Computed values

When tetragonal La2O2Te(103) covered by cubic TiW(110) [bcc (110)] is calculated with r2SCAN+rVV10 (remark: this method failed a lab check: work of separation), the work per unit area to separate the interface into two free surfaces is 1.74 J/m2.
We ran a dielectric-dependent hybrid + spin-orbit coupling on the interface of PbSn0.5Ti0.5O3 with SrSn0.5Ti0.5O3 on a (001) PbSn0.5Ti0.5O3 substrate and found that its valence band offset of PbSn0.5Ti0.5O3 with respect to SrSn0.5Ti0.5O3 is 0.987 eV, its calculated Eg(PbSn0.5Ti0.5O3) is 3.30 eV and its calculated Eg(SrSn0.5Ti0.5O3) is 5.13 eV.
We ran r2SCAN+rVV10 with HSE06 band edges on monoclinic MnPS3(001) deposited on corundum-type Mg4Nb2O9(0001) and found that its valence band offset of MnPS3 with respect to Mg4Nb2O9 is -0.363 eV and its conduction band offset of MnPS3 with respect to Mg4Nb2O9 is -2.62 eV.
We ran r2SCAN+rVV10 on Pnma IrSi(010) on Pm-3m ScF3(110) (remark: this method failed a lab check: work of separation) and found that its work per unit area to separate the interface into two free surfaces is 0.935 J/m2.
We ran r2SCAN+rVV10 on R-3m Y2C(0001) on R-3c Ga2O3(0001), fit 2 (remark: this method failed a lab check: work of separation) and found that its work per unit area to separate the interface into two free surfaces is 2.34 J/m2.
We ran r2SCAN+rVV10 on zinc-blende ZnTe(100) covered by fcc Au(100), fit 2 and found that its shortest interatomic distance across the interface is 2.56 Å and its interface dipole potential step ΔV is 0.562 eV.
When rhombohedral Ba3As2O8(0001) deposited on tetragonal SnO2(101), fit 2 is calculated with r2SCAN+rVV10 with HSE06 band edges, the valence band offset of Ba3As2O8 with respect to SnO2 is 2.16 eV and the conduction band offset of Ba3As2O8 with respect to SnO2 is 5.58 eV.
When PbFCl-type NdOCl(001) covered by fcc Au(100) is calculated with r2SCAN+rVV10, the shortest interatomic distance across the interface is 2.92 Å and the interface dipole potential step ΔV is 0.658 eV.
We ran a dielectric-dependent hybrid + spin-orbit coupling on the interface of β-Al0.25In0.25Ga1.5O3 with β-(Al0.75In0.25)2O3 on a (010) β-Ga2O3 substrate (remark: this method failed a lab check: barrier for holes) and found that its valence band offset of β-Al0.25In0.25Ga1.5O3 with respect to β-(Al0.75In0.25)2O3 is 0.256 eV.
We ran r2SCAN+rVV10 on cubic BaSnO3(110) covered by tetragonal AgGaS2(101), fit 2 and found that its work per unit area to separate the interface into two free surfaces is 0.847 J/m2, its shortest interatomic distance across the interface is 1.82 Å and its interface dipole potential step ΔV is 0.751 eV.
When the C15 ScNi2(100)/tetragonal HfO2(100) interface, fit 3 is calculated with r2SCAN+rVV10 with HSE06 band edges (remark: this method failed a lab check: a barrier's change between two metals on one substrate), the n-type Schottky barrier height is 1.78 eV and the p-type Schottky barrier height is 4.53 eV.
We ran r2SCAN+rVV10 on cubic Sr3SnO(100) covered by orthorhombic PtSi(100) and found that its work per unit area to separate the interface into two free surfaces is 2.53 J/m2, its shortest interatomic distance across the interface is 1.74 Å and its ΔΦ (PtSi relative to Sr3SnO) is 2.14 eV.
We ran r2SCAN+rVV10 with HSE06 band edges on the hexagonal LaCu2(0001)/hexagonal Al5C3N(0001) interface (remark: this method failed a lab check: a barrier's change between two metals on one substrate) and found that its n-type Schottky barrier height is 0.866 eV and its p-type Schottky barrier height is 1.44 eV.
We ran r2SCAN+rVV10 with HSE06 band edges on the CrB-type NiB(010)/ferroelectric orthorhombic ZrO2(110) interface (remark: this method failed a lab check: a barrier's change between two metals on one substrate) and found that its n-type Schottky barrier height is 2.40 eV and its p-type Schottky barrier height is 3.10 eV.
When In(101) on Ti-ended Ti2AlN(0001) (211 MAX structure) is calculated with r2SCAN+rVV10, the reversible work per unit area to separate the interface into two free surfaces is 3.00 J/m2, the work of adhesion (capped at twice the metal surface energy) is 1.03 J/m2, the Young–Dupré contact angle is 0 deg and the interlayer distance at the interface is 2.33 Å.
When cubic antiperovskite Ca3PN(100) covered by hexagonal WC(10-10), fit 2 is calculated with r2SCAN+rVV10, the shortest interatomic distance across the interface is 1.24 Å and the interface dipole potential step ΔV is 3.23 eV.